Calculated properties

According to CCSD(T)//ωB97X-D3(BJ), the gas-phase ion-pair formation e⁻ + BiBr3 → BiBr2⁺ + Br⁻ + e⁻ (remark: not checked against measurements) has a thermodynamic threshold (T = 0 K) of 7.28 eV.
According to r2SCAN+rVV10, the band of the antisymmetric Mo-Cl stretch of Cl bonded to Mo (the lower in wavenumber of 2 such; one mode per cell) at the reacting site after the step Si-H* + MoCl5 → Si-MoCl4* + HCl on Si(100)-(2×1), with one H on each dimer atom (1.2 nm² cell) (remark: the product may have lower forms) has a d_avg of the bonds involved in the stretching mode of 2.317 Å and a bond-parallel Cartesian force constant k∥ between the two bonded atoms of 8.8 eV/Å².
At the TASK level, near-interfacial V_O in an amorphous HfO2/In3GaZn2O8 bilayer, both layers amorphous (interface 1, depth 0.4 Å into a-HfO2, CN(Hf) = 2, CN(In) = 1, CN(Zn) = 1) (remark: one site in one model; includes a wider rearrangement of the stack; not converged with the cell's size; a lower structure may be missing; the same calculation in HSE06 missed its lab check) shows a (+2/0) charge transition level above the VBM of amorphous In3GaZn2O8 of 1.30 eV.
At the transition-state theory on HSE06-D3(BJ)//r2SCAN+rVV10 level, the reaction O-H* + MoOF4 → O-MoOF3* + HF at a full inhibitor layer of acetylacetone (enol) (bound by Hacac + OH* → C5H7O2* + H2O; 3.6 per nm²), less one molecule per cell, on amorphous Al2O3 film surface with an areal OH density of 7.2/nm² (10 Pa gas pressure, 1.11 nm² cell) (remark: not checked against measurements; one patch of a glass that a learned potential made; the slab has a lower form; with estimated vibrations) shows a kB T² d ln k_des/dT for the gaseous product at 400 °C of 0.20 eV and a 400 °C desorption rate constant of the gaseous product, as log10(k/s⁻¹) of 12.7.
According to harmonic transition-state theory on rev-vdW-DF2, the reaction Mo(acac)2* + H* → Mo(acac)* + Hacac* on Mo(110) (Hacac: acetylacetone (enol), acac: acetylacetonate) (remark: this method missed its lab check on barriers; a lower path, on which other bonds change too, may exist; only an estimate, as no saddle converged) has a log10 of the forward rate constant in site⁻¹ s⁻¹ at 200 °C and unit coverages of -21.2, a log10 of the forward rate constant in site⁻¹ s⁻¹ at 300 °C and unit coverages of -15.1, a log10 of the forward rate constant in site⁻¹ s⁻¹ at 400 °C and unit coverages of -10.9 and a log10 of the backward rate constant in site⁻¹ s⁻¹ at 300 °C and unit coverages of -0.2.
At the rev-vdW-DF2 level, an ordered monolayer of the phosphonic acid C18H39O3P (R-PO(OH)2 → RPO3H* + ½ H2, R = octadecyl) on clean Cu(111) (2-molecule cell, 5.21 molecules/nm²) (remark: this kind of calculation missed its lab check; such tilts were far too large) shows a mean chain tilt from the substrate normal of 30 deg.
According to ωB97M-V without VV10//ωB97X-D3(BJ), gaseous Si(NMe2)2(OH) (name: bis(dimethylamido)(hydroxo)silicon) has a permanent electric dipole moment of 0.81 D.
According to ωB97M-V//ωB97X-D3(BJ), NbF5 + SiF2 → Nb(SiF3)F4 (insertion, gas phase) (remark: this method missed its lab check on transition metals' reaction enthalpies) has a ΔH of reaction at 298 K of -99.8 kJ/mol, a ΔG of reaction at 100 °C and 1 bar of -42.2 kJ/mol, a ΔG of reaction at 200 °C and 1 bar of -26.2 kJ/mol, a ΔG of reaction at 300 °C and 1 bar of -10.3 kJ/mol and a ΔG of reaction at 400 °C and 1 bar of 5.5 kJ/mol.
According to r2SCAN ΔSCF on r2SCAN+rVV10 geometries, a surface Hf atom (bonded to 4 F and 4 O; 2.3 Å below the adsorbate-free surface's top heavy atom) beside intact adsorbed MeOH on fluorinated m-HfO2(-111) slab with 18.3 F atoms per nm² of surface (adsorption density 0.76 nm⁻²) (remark: its lab check passed, but had no case like this; the surface is metastable, as it has a lower form; its calibration, in a metal, may not carry over; a bond of the surface opens; less sure for a transition metal in a compound) has a binding energy Eb of the hafnium 4f7/2 level with respect to the vacuum level of the surface without adsorbates (calibrated to one measured line) of 24.88 eV.
According to HSE06 on r2SCAN geometries, a Ga atom (bonded to 4 O; 3.11 Å from the defect) at interstitial H (charge -1; as H on metal; nearest metals Ga at 1.6 Å, Zn at 1.8 Å, Zn at 2.9 Å, Ga at 3.1 Å and Zn at 3.5 Å) in amorphous form of InGaZnO4 (remark: such values missed their lab check; a learned potential made the glass; usually not the lowest form at this charge; includes a lasting rearrangement of the glass) has a NQCC C_Q for Ga-71 of 28.2 MHz.
According to optB88-vdW//rev-vdW-DF2, the cleavage of cyclo[CH(SiH)CHCHCHCH]* into C5H5* and SiH* on the Si-terminated (021) facet of C49-phase TiSi2 (cell edges a < c < b) (remark: not checked against measurements) has a ΔrE for separately adsorbed species of 0.05 eV.
According to optB88-vdW//rev-vdW-DF2, tetragonal Ta3P in P4_2/nbc, tetragonal (remark: not checked against measurements) has a harmonic formation enthalpy at 298 K relative to solid Ta and black P of -0.558 eV per atom.
According to harmonic transition-state theory on rev-vdW-DF2, F transfer from Al(CH3CH(CH2)CH3)3F* to the Al/Rh-terminated RhAl(110) surface to give Al(CH3CH(CH2)CH3)3* and F* (remark: this method missed its lab check on barriers) has a log10 of the forward rate constant in s⁻¹ at 200 °C of 1.1, a log10 of the forward rate constant in s⁻¹ at 300 °C of 3.1, a log10 of the forward rate constant in s⁻¹ at 400 °C of 4.5 and a log10 of the backward rate constant in site⁻¹ s⁻¹ at 300 °C and unit coverages of 6.9.
According to B2GP-PLYP-D3(BJ)//ωB97X-D3(BJ), the gas-phase dissociation HfCp2(OH)2 → HfCp(OH)2 + Cp (remark: not checked against measurements) has a bond dissociation energy (BDE) at 0 K of 3.84 eV.
According to detailed balance with unit sticking on optB88-vdW//rev-vdW-DF2, CH3NH2 adsorbed on the Al/Ni-terminated NiAl(110) surface (remark: the same calculation in rev-vdW-DF2 missed its lab check on binding energies) has a desorption rate constant at 200 °C, log10(k/s⁻¹) of 5.7, a desorption rate constant at 300 °C, log10(k/s⁻¹) of 7.5 and a desorption rate constant at 400 °C, log10(k/s⁻¹) of 8.7.
At the ωB97M-V//ωB97X-D3(BJ) level, the gas-phase ion-pair formation e⁻ + ZnEt(NCO) → Zn(NCO)⁻ + C2H5⁺ + e⁻ (remark: not checked against measurements) shows a thermodynamic threshold (T = 0 K) of 8.81 eV.
At the optB88-vdW//rev-vdW-DF2 level, the reaction W((CH3)3CN)(N(CH3)2)2* → W(N(CH3)2)2* + (CH3)3CN* on Si-terminated tetragonal WSi2(112) (remark: this method puts whole depositions too far uphill) shows a ΔrE for separately adsorbed species of -0.27 eV.
According to transition-state theory on optB88-vdW//r2SCAN+rVV10, (3-aminopropyl)triethoxysilane adsorbed on amorphous SiO2 film surface with an areal OH density of 4.1/nm² (simulation cell cross-section 1.45 nm²) (remark: not checked against measurements; one patch of a glass that a learned potential made; the slab has a lower form) has a kB T² d ln k_des/dT for molecular desorption at 250 °C of 1.93 eV, a log10 of the molecular desorption rate constant in s⁻¹ at 150 °C of -1.4, a log10 of the molecular desorption rate constant in s⁻¹ at 250 °C of 3.0, a log10 of the molecular desorption rate constant in s⁻¹ at 350 °C of 6.0 and a log10 of the molecular desorption rate constant in s⁻¹ at 450 °C of 8.1.
At the r2SCAN ΔSCF on HSE06 geometries level, an N atom (bonded to 3 Ga at 1.84 to 1.85 Å; 0.9 Å into the GaN from the interface at the N face (000-1) of GaN) in a stack of GaN capped with Si3N4 on its polar surfaces (remark: atoms' shifts narrowly missed their lab check; one small model of the interface) shows a nitrogen 1s binding energy minus its average over the interior of the GaN of -1.09 eV.
According to scalar-relativistic ωB97M-V, an isolated Ga⁰–Os⁰ atom pair (lowest-energy state found, with respect to the isolated atoms) (remark: not checked against measurements; lacks spin-orbit coupling, which matters here) has an E_int at R = 1.6 Å of 10.15 eV, an E_int at R = 1.8 Å of 2.222 eV, an E_int at R = 2 Å of -0.368 eV and an E_int at R = 2.2 Å of -1.843 eV.
At the r2SCAN with HSE06 band edges level, a Pb atom occupying a Si lattice site in beta-silicon nitride in P6_3/m, hexagonal (growth conditions chosen to minimise the dopant's formation energy, chemical potentials of 0 eV (Pb) and -1.6 eV (Si) referenced to the elements) (remark: not converged with the cell's size; not checked against measurements) shows a formation energy in the 0 charge state with the Fermi level at the valence band maximum of 5.57 eV, a formation energy in the -1 charge state with the Fermi level at the valence band maximum of 9.56 eV, a formation energy in the -2 charge state with the Fermi level at the valence band maximum of 11.90 eV and a midgap formation energy of 5.57 eV.
At the r2SCAN+rVV10 level, a surface Ti atom (bonded to 3 O, and to 3 O of the adsorbate; 0.9 Å above the adsorbate-free surface's top heavy atom) beside intact adsorbed O3 on TiN(111) slab capped by a complete O plane in place of the next N plane, with one O–H bond per three capping O atoms (adsorption density 1.08 nm⁻²) (remark: an idealized termination; at best metastable, as a reacted form is lower; a bond of the surface opens) shows a smallest bond length d(Ti–O) of 1.84 Å, a d_max(Ti–O) of 2.15 Å, a min. Ti-O bond length (O in adsorbate) of 1.91 Å and a longest Ti–O bond length to the adsorbate of 1.99 Å.
At the LAK on r2SCAN geometries level, an O atom (bonded to 4 In; to 3 In without the defect; 3.47 Å from the defect) at an O vacancy holding one H (charge +1; as H on metal; the missing O was bonded to 4 In; nearest metals In at 2.1 Å, In at 2.1 Å, In at 2.4 Å, In at 2.5 Å and In at 3.6 Å) in amorphous In-Zn oxide (In:Zn = 1:1) (remark: such values missed their lab check; a learned potential made the glass) shows a NQCC C_Q for ¹⁷O of 2.98 MHz.
At the transition-state theory on rev-vdW-DF2//r2SCAN+rVV10 level, the reaction Et* → CH2=CH2* + H* (ligand's decomposition on a metal; following C2H6 → Et* + H) on clean Ru(0001) (periodic surface cell, 1.01 nm²) shows a log10 k (k in s⁻¹) at 100 °C of 11.3, a log10 k (k in s⁻¹) at 200 °C of 11.6, a log10 k (k in s⁻¹) at 300 °C of 11.8 and a log10 k (k in s⁻¹) at 400 °C of 12.0.
At the RPBE ΔSCF on r2SCAN+rVV10 geometries level, a C atom (in C2H5; bonded to 2 H and C, and to 3 W of the surface) of reacted ZnEt2 (split into C2H5Zn (on W) and C2H5 (on W)) on clean W(110) (adsorption density 0.88 nm⁻²) (remark: not checked against measurements; other products may be lower) shows a core-level C 1s binding-energy shift (relative to C bonded to 2 H, C and Zn in gaseous ZnEt2, after adding the adsorbate-free surface's work function) of 0.11 eV.
At the B3LYP-D4/C-PCM level, the aqueous-phase reaction of NH2O⁻ with SiH2(SiH3)-SiH3 (Si cluster model) that breaks the Si-Si bond (3 additional explicit H₂O, etchant at 1 mol L⁻¹, associative reaction path) (remark: this method missed its lab check) shows a free energy rise between the two structures that determine the ωB97M-V barrier (25 °C) of 76.1 kJ/mol.
At the PBE0-D3(BJ)//ωB97X-D3(BJ) level, the gas-phase dissociation Ni(EtCp)H → Ni(EtCp) + H (remark: not checked against measurements) shows a bond dissociation energy (BDE) at 0 K of 2.88 eV.
According to RPBE, H in an interstitial position in 2H-tungsten disulfide in P6_3/mmc, hexagonal (2H phase, experimental lattice parameters, 0 charge state, Cs symmetry) has a hydrogen–sulfur bond distance in the defect center of 1.444 Å.
At the r2SCAN+rVV10 level, the in-layer O interstitial in free-standing BiOCl monolayer (remark: the same atoms are lower as another defect; such values missed their lab check) shows a (0/+2) thermodynamic transition level above the valence band edge of 0.19 eV, a (0/+2) thermodynamic transition level below the conduction band edge of 3.01 eV and a vacuum-aligned ε(+2/0) of -7.53 eV.
According to DD-PBE0, interstitial O in amorphous In-Ga-Zn-O with an In:Ga:Zn atomic ratio of 1:3:2 (at a site where it rests at charge 0 as a peroxide ion, with O bonded to Ga at 1.96 Å, Zn at 2.13 Å, and O bonded to Ga at 1.94 Å, Ga at 2.19 Å, Fermi level at the conduction band minimum, against ½O2) (remark: a learned potential made the glass; not checked against measurements, and a related check on crystals missed; a single hole may be bound too weakly; one site in one model) has an energy required to form the defect in charge state -1 of -0.34 eV.
According to rev-vdW-DF2, an ordered monolayer of the phosphonic acid C18H39O3P (R-PO(OH)2 → RPO3H* + ½ H2, R = octadecyl) on bare Ag(111) (3.97 molecules per nm², 2 per cell) (remark: this kind of calculation missed its lab check) has an adlayer thickness from the outermost atom of the uncoated surface to that of the adsorbates, disregarding hydrogen of 18.7 Å.
At the ωB97M-V//ωB97X-D3(BJ) level, the gas-phase dissociative electron attachment e⁻ + BCl(NEtMe) → B(NEtMe) + Cl⁻ (remark: not checked against measurements) shows a thermodynamic threshold (T = 0 K) of 0.06 eV.